Simulation summary

With r2SCAN meta-GGA, we obtain for LiMg2AgC6 (Cm, monoclinic) a density of 2.52 g/cm³, an energy above competing phases of 433 meV/atom and a cohesive energy of 5.00 eV/atom.
Calculations on CrSbO4 (P-421m) with r2SCAN+U+rVV10 yield a density of 6.11 g/cm³ and an energy above competing phases of -115 meV/atom.
Calculations on LiVO(PO4) (Cmme) with r2SCAN+U yield a density of 3.21 g/cm³ and an energy above competing phases of 37 meV/atom.
With DFT (PBE), we obtain for DyMg4 (P21/m) (no spin) a density of 3.54 g/cm³ and a states at Fermi level of 0.49 per eV per atom.
Calculations on ZrWC2 (R-3m) with r2SCAN meta-GGA yield a density of 10.81 g/cm³, an energy above competing phases of 115 meV/atom, a cohesive energy of 7.70 eV/atom and a states at Fermi level of 0.27 per eV per atom.
With r2SCAN meta-GGA, we obtain for GdPdAl (Pnma, orthorhombic) a density of 7.98 g/cm³, an energy above competing phases of -48 meV/atom, a cohesive energy of 4.77 eV/atom and a states at Fermi level of 0.46 per eV per atom.
Calculations on Lu2Cu2Se3S (P2_1, monoclinic) with r2SCAN meta-GGA yield a density of 7.87 g/cm³, an energy above competing phases of 58 meV/atom and a cohesive energy of 4.73 eV/atom.
With DFT (PBE), we obtain for CsInSe2 (C2, monoclinic) a density of 4.54 g/cm³, an energy above competing phases of 59 meV/atom and a cohesive energy of 2.97 eV/atom.
With r2SCAN+U, we obtain for elpasolite K2NaCrF6 a density of 3.17 g/cm³.
Calculations on osmium diselenide (OsSe2) (Pa-3, cubic) with DFT (PBE) yield a density of 10.66 g/cm³, an energy above competing phases of -169 meV/atom, a cohesive energy of 4.72 eV/atom and a states at Fermi level of 0.05 per eV per atom. As measured, it has a cohesive energy of 4.42 eV per atom (heats of formation).
Calculations on SmCu2O4 (C2/c, monoclinic) with r2SCAN meta-GGA yield a density of 7.16 g/cm³ and an energy above competing phases of -48 meV/atom.
With r2SCAN+D4, we obtain for As2Cl2F6 (P2_1/m, monoclinic) a density of 3.07 g/cm³.
Calculations on Sr2LuF7 (I4mm, tetragonal) with r2SCAN meta-GGA yield a density of 5.80 g/cm³, an energy above competing phases of 101 meV/atom and a cohesive energy of 5.63 eV/atom.
With r2SCAN meta-GGA, we obtain for CsBa3SiCl3 (Pm-3m) a density of 3.81 g/cm³, an energy above competing phases of 20 meV/atom, a cohesive energy of 3.74 eV/atom and a states at Fermi level of 0.06 per eV per atom.
Calculations on Sr2LuNbO6 (I4mm, tetragonal) with r2SCAN meta-GGA yield a density of 6.32 g/cm³, an energy above competing phases of 50 meV/atom and a cohesive energy of 6.49 eV/atom.
With DFT (PBE), we obtain for EuNi5 (P6/mmm, hexagonal) a density of 8.76 g/cm³, an energy above competing phases of -24 meV/atom, a cohesive energy of 4.46 eV/atom and a states at Fermi level of 1.83 per eV per atom. In experiments on it, the density is 8.96 g/cm³ (CaCu5 type, X-ray density from lattice constants).
Calculations on Ti4H3 (P4_2/mmc, tetragonal) with r2SCAN meta-GGA yield a density of 4.16 g/cm³, a cohesive energy of 4.00 eV/atom and a states at Fermi level of 0.56 per eV per atom.
Calculations on thallium antimony disulfide (TlSbS2) (C2/c, monoclinic) with r2SCAN+rVV10 yield a density of 5.97 g/cm³, an energy above competing phases of 21 meV/atom and a cohesive energy of 3.22 eV/atom. Experiment gives TlSbS2 (weissbergite, P-1) a density of 6.1 g/cm³ (X-ray).
With r2SCAN meta-GGA, we obtain for KNi3P2 (P63/mmc) a density of 4.82 g/cm³, an energy above competing phases of 48 meV/atom, a cohesive energy of 4.10 eV/atom and a states at Fermi level of 0.31 per eV per atom.
With r2SCAN+rVV10, we obtain for Sr2InO3Br (P4/nmm, tetragonal) a density of 5.49 g/cm³, an energy above competing phases of 25 meV/atom and a cohesive energy of 4.90 eV/atom.
With r2SCAN meta-GGA, we obtain for YAgSe2 (P2_12_12_1, orthorhombic) a density of 5.91 g/cm³, an energy above competing phases of 10 meV/atom and a cohesive energy of 4.44 eV/atom. In experiments on it, the density is 5.79 g/cm³ (orthorhombic, AgErSe2 type, X-ray density).
Calculations on LaRh2P2 (I4/mmm, tetragonal) with r2SCAN meta-GGA yield a density of 8.14 g/cm³, an energy above competing phases of 77 meV/atom, a cohesive energy of 5.48 eV/atom and a states at Fermi level of 0.63 per eV per atom.
With r2SCAN+rVV10, we obtain for NiICl (I4/m, tetragonal) a density of 4.91 g/cm³, an energy above competing phases of 52 meV/atom and a cohesive energy of 3.24 eV/atom.
Calculations on potassium tetrafluoromanganate(III) (KMnF4) (P-1, triclinic) with r2SCAN+U+rVV10 yield a density of 3.52 g/cm³.